We ran DFT-PBE on triclinic As2 Ba1 O8 Pb2 (P1) (remark: doubtful: it includes the strain energy of another functional's geometry) and found that its energy of mixing ΔE_mix (reference states: Pb₃As₂O₈ and Ba₃As₂O₈, both in space group C2) is 2.21 meV atom⁻¹.